First-principles data

Crystal, System, Method, Remark, Result
amorphous InGaZnO_x (In/Ga/Zn molar ratio 3/2/1), "O atom (bonded to 2 In and 1 Ga; 3.18 Å from the defect) at an O vacancy (charge 0; the missing O was bonded to 1 In, 1 Ga and 1 Zn; nearest metals Zn at 2.1 Å, In at 2.3 Å, Ga at 2.5 Å, Ga at 2.6 Å and Zn at 3.2 Å)", HSE06 on r2SCAN geometries, such values missed their lab check; a learned potential made the glass, electric quadrupole coupling constant C_Q of the O-17 nucleus -4.24 MHz
amorphous In-Zn oxide (In:Zn = 1:3), "O atom (neighbours Zn at 1.94 Å (which has 3 O), Zn at 2.01 Å (4 O), Zn at 2.02 Å (4 O), Zn at 2.15 Å (4 O); 1.52 Å from the defect) at an O vacancy (charge +2; the missing O was bonded to 4 Zn; nearest metals Zn at 1.8 Å, Zn at 1.9 Å, Zn at 2.0 Å, Zn at 2.1 Å and Zn at 3.0 Å)", LAK on r2SCAN geometries, such values missed their lab check; a learned potential made the glass, electric quadrupole coupling constant C_Q of the O-17 nucleus 2.19 MHz; EFG asymmetry parameter η 0.36
a-InZnO (In:Zn = 2:1), "O atom (bonded to 3 In and 1 Zn; 3.39 Å from the defect) at interstitial H (charge -1; as a hydroxyl; nearest metals In at 2.5 Å, Zn at 2.5 Å, In at 2.6 Å, In at 2.7 Å and In at 3.0 Å)", HSE06 on r2SCAN geometries, "such values missed their lab check; a learned potential made the glass; it may ionize in a larger cell; metals trap two of the electrons, and in HSE06 such forms are almost never as stable as charge +1", electric quadrupole coupling constant C_Q of the O-17 nucleus -1.86 MHz
amorphous InGaZnO_x (In/Ga/Zn molar ratio 1/4/1), "O atom (bonded to 2 Ga and 1 Zn; 2.84 Å from the defect) at an O vacancy holding two H (charge +2; as one H on metal and a hydroxyl; the missing O was bonded to 1 In, 1 Ga and 1 Zn; nearest metals Ga at 2.1 Å, Zn at 2.2 Å, In at 2.7 Å, Ga at 2.8 Å and Zn at 3.1 Å)", LAK on r2SCAN geometries, such values missed their lab check; a learned potential made the glass, electric quadrupole coupling constant C_Q of the O-17 nucleus 5.51 MHz